Computed values

When CsIF2 [R-3m] is calculated with PBE+D3(BJ), the hole mass (harmonic mean over directions) is 2.111 m_e.
We ran r²SCAN+rVV10 on PbZrO3 [No. 99] (biaxially strained by +1% in the (001) plane) and found that its hole mass (harmonic mean over directions) is 0.605 m_e.
When hexagonal La2O2S [P-3m1] is calculated with GGA-PBE, the hole mass (harmonic mean over directions) is 1.625 m_e.
We ran LDA on YAlGaN3 [No. 156] (fixed YScGaN3 cell) and found that its hole mass (harmonic mean over directions) is 0.496 m_e.
We ran vdW-DF on AgBiNH [No. 160] and found that its hole mass (harmonic mean over directions) is 0.598 m_e.
We ran r²SCAN on rhombohedral perovskite BiAlO3 ((0001) in-plane biaxial strain of -2.25%, no out-of-plane cell relaxation) and found that its hole mass (harmonic mean over directions) is 1.675 m_e, its energy relative to the unstrained cell is 16.93 meV/atom and its mean in-plane stress, positive in tension is -10.99 GPa.
When InAlO3 [No. 160] (fixed GaAlO3 cell) is calculated with PBE+D3(BJ) (remark: doubtful), the hole mass (harmonic mean over directions) is 1.390 m_e.
When orthorhombic KCNS is calculated with vdW-DF (remark: doubtful), the hole mass (harmonic mean over directions) is 1.633 m_e.
We ran SCAN on SrCaSn2O6 [No. 225] (remark: doubtful) and found that its hole mass (harmonic mean over directions) is 1.024 m_e.
We ran r²SCAN+D3(BJ) on ZrBr4 [P2/c] (+1.5% biaxial strain in the (001) plane) (remark: doubtful) and found that its hole mass (harmonic mean over directions) is 1.649 m_e.
When beta-Si3N4 (under 10 GPa) is calculated with r²SCAN, the hole mass (harmonic mean over directions) is 0.989 m_e.
When Sr2BN2Cl [R-3m] is calculated with GLLB-SC (remark: doubtful), the hole mass (harmonic mean over directions) is 5.989 m_e.
When 10H-ZnS (biaxially strained by -1.5% in the (10-10) plane) is calculated with GGA-PBE, the hole mass (harmonic mean over directions) is 0.393 m_e, the energy relative to the unstrained cell is 3.899 meV/atom and the mean in-plane stress, positive in tension is -1.971 GPa. In experiments on unstrained ZnS (phase not stated), the hole mass is 0.58 m_e.
When CdSnS2 [R3m] (+1.5% uniaxial strain along [1-100]) is calculated with PBE+D3(BJ), the hole mass (harmonic mean over directions) is 0.451 m_e, the energy relative to the unstrained cell is 0.539 meV/atom and the uniaxial stress, positive in tension is 0.479 GPa.
When SrMgHfTiO6 [No. 47] is calculated with GGA-PBE (remark: doubtful), the hole mass (harmonic mean over directions) is 1.454 m_e.
We ran r²SCAN on YLu2ScO6 [No. 146] (biaxially strained by -1% in the (11-20) plane) (remark: doubtful) and found that its hole mass (harmonic mean over directions) is 1.251 m_e.